DFT results

Ba2TeSe2 [I4/mmm] by HSE06+SOC → equilibrium electron-hole pair density of the undoped crystal at 900 K 1.1e+15 cm⁻³